First-principles data

Formula & Space group & Case & Method & Remark & Result & experimental value \\
\hline
ScSbSe3 & Immm, #71 & - & GGA-PBE & - & DOS within ~0.2 eV of EF 0.514 states/eV per atom & - \\
Cr2CoGa & Fm-3m, #225 & - & optB86b-vdW & - & DOS within ~0.2 eV of EF 1.218 states/eV per atom; average band velocity magnitude at EF 1.831 10⁵ m/s; spin polarisation of the electronic states near the Fermi level 32.44 %; largest local magnetic moment (spin contribution) 2.078 Bohr magnetons & - \\
ordered NbAs0.25P0.75 & C2, #5 & - & LDA & doubtful & DOS within ~0.2 eV of EF 0.112 states/eV per atom & - \\
Fe2Pt3Pd3 & P-4m2, #115 & on the lattice of Fe2Pt3Ni3 & GGA-PBE & - & DOS within ~0.2 eV of EF 1.038 states/eV per atom; spin polarisation of the electronic states near the Fermi level -38.48 %; largest local magnetic moment (spin contribution) 3.106 Bohr magnetons & - \\
B20 PtAl & P213, #198 & at 6 GPa & GGA-PBE & doubtful & DOS within ~0.2 eV of EF 0.160 states/eV per atom & - \\
MnCoPd2 & Pmmm & - & GGA-PBE & - & DOS within ~0.2 eV of EF 0.838 states/eV per atom; average band velocity magnitude at EF 3.041 10⁵ m/s; spin polarisation of the electronic states near the Fermi level -63.86 %; largest local magnetic moment (spin contribution) 3.729 Bohr magnetons & - \\
TiMoVN3 & Imm2, #44 & at 3 GPa & SCAN & - & DOS within ~0.2 eV of EF 0.604 states/eV per atom & - \\
CaTi2PAs & P3m1, #156 & at 4 GPa & GGA-PBEsol & - & DOS within ~0.2 eV of EF 1.327 states/eV per atom & - \\
Si4C3Ge & Amm2, #38 & +2.4% uniaxial strain along [010], other dimensions held & optB88-vdW & - & DOS within ~0.2 eV of EF 0.104 states/eV per atom & - \\
ZrTaNb2N4 & Pmm2, #25 & +1.2% biaxial strain in the (001) plane & GGA-PBE & - & DOS within ~0.2 eV of EF 0.356 states/eV per atom & - \\
LuIn2Si & P4/mmm & - & GGA-PBEsol & doubtful & DOS within ~0.2 eV of EF 0.374 states/eV per atom & - \\
hexagonal V2N & - & - & GGA-PBEsol & - & DOS within ~0.2 eV of EF 0.547 states/eV per atom & - \\
PdCoNi6 & R-3m, #166 & - & GGA-PBEsol & - & DOS within ~0.2 eV of EF 1.541 states/eV per atom; spin polarisation of the electronic states near the Fermi level -70.55 %; largest local magnetic moment (spin contribution) 1.885 Bohr magnetons & - \\
TaWCo6 & P-6m2 & -1.2% uniaxial strain along [11-20] & GGA-PBE & - & DOS within ~0.2 eV of EF 0.948 states/eV per atom & - \\
Hf2VCN2 & Imm2 & -1.5% biaxial strain in the (010) plane & r²SCAN & not the ground state; doubtful & DOS within ~0.2 eV of EF 0.478 states/eV per atom; strain energy per atom 9.730 meV atom⁻¹; ⟨σ∥⟩ (tension positive) -9.690 GPa & - \\
LuPtSn2 & P4/mmm, #123 & - & GGA-PBEsol & - & DOS within ~0.2 eV of EF 0.454 states/eV per atom; average band velocity magnitude at EF 7.021 10⁵ m/s & - \\
ZrTi2TaVN5 & Imm2, #44 & -1.5% uniaxial strain along [001] & LDA & - & DOS within ~0.2 eV of EF 0.583 states/eV per atom; largest local magnetic moment (spin contribution) 0.000 Bohr magnetons & - \\
RhHgPb4 & I422, #97 & - & r²SCAN & - & DOS within ~0.2 eV of EF 0.554 states/eV per atom & - \\
ordered Mn3In0.5Ga0.5C & Fm-3m, #225 & no spin & LDA & - & DOS within ~0.2 eV of EF 1.839 states/eV per atom & - \\
CoSnH3 & Cmcm, #63 & - & LDA & - & DOS within ~0.2 eV of EF 0.332 states/eV per atom & - \\
Sn2Si3 & C2/m & on the lattice of Ge2Si3 & GGA-PBE & - & DOS within ~0.2 eV of EF 0.085 states/eV per atom & - \\
CrMnB8 & C2/m, #12 & - & GGA-PBEsol & - & DOS within ~0.2 eV of EF 0.190 states/eV per atom; spin polarisation of the electronic states near the Fermi level 32.45 %; largest local magnetic moment (spin contribution) 0.523 Bohr magnetons & - \\
Fe2Co2PtNi & P4mm & +2.4% biaxial strain in the (001) plane & GGA-PBE & - & DOS within ~0.2 eV of EF 0.709 states/eV per atom; spin polarisation of the electronic states near the Fermi level -60.39 %; largest local magnetic moment (spin contribution) 2.814 Bohr magnetons; strain energy per atom 6.689 meV atom⁻¹; ⟨σ∥⟩ (tension positive) 3.858 GPa & - \\
fcc Pt & - & - & GGA-PBEsol & - & DOS within ~0.2 eV of EF 1.778 states/eV per atom; average band velocity magnitude at EF 4.310 10⁵ m/s; modulus of rigidity (Hill average) 67.68 GPa; polycrystalline Young's modulus (Hill) 188.4 GPa; c11 360.5 GPa; c12 255.5 GPa & shear modulus 61 GPa (fcc), Young's modulus 168 GPa (fcc), C11 346.7 GPa (fcc, 298 K), C12 250.7 GPa (fcc, 298 K) \\
InAgB2C2 & P-3m1, #164 & - & LDA & - & DOS within ~0.2 eV of EF 0.177 states/eV per atom & - \\
AuAgCd6 & R-3m, #166 & - & GGA-PBE & doubtful & DOS within ~0.2 eV of EF 0.288 states/eV per atom & - \\
PdAuSn8 & C222 & +1.6% uniaxial strain along [010] & rSCAN & doubtful & DOS within ~0.2 eV of EF 0.392 states/eV per atom & - \\
ordered Hf0.5Ti0.5SeTe & P3m1, #156 & - & rVV10 & - & DOS within ~0.2 eV of EF 0.358 states/eV per atom & - \\
α-Fe & - & - & GGA-PBE & - & DOS within ~0.2 eV of EF 0.959 states/eV per atom; average band velocity magnitude at EF 3.995 10⁵ m/s; spin polarisation of the electronic states near the Fermi level 47.32 %; modulus of rigidity (Hill average) 86.46 GPa; polycrystalline Young's modulus (Hill) 225.4 GPa; c11 277.7 GPa & shear modulus 82 GPa (polycrystal, electrolytic), Young's modulus 210 GPa (α, 293 K), C11 231.4 GPa (bcc, single crystal, 298 K) \\
Ta2WPtSi4 & Pm, #6 & +0.75% uniaxial strain along [010] & GGA-PBEsol & - & DOS within ~0.2 eV of EF 0.589 states/eV per atom & - \\
Sr2CuO2Br2 & I4/mmm, #139 & +2.25% uniaxial strain along [001], other dimensions held & PBE+D3(BJ) & - & DOS within ~0.2 eV of EF 0.127 states/eV per atom; strain energy per atom 0.335 meV atom⁻¹ & - \\
Zr3Ag4Ge2 & P-62m, #189 & -3% biaxial strain in the (0001) plane, other dimensions held & LDA & - & DOS within ~0.2 eV of EF 0.354 states/eV per atom; strain energy per atom 32.49 meV atom⁻¹; ⟨σ∥⟩ (tension positive) -10.76 GPa & - \\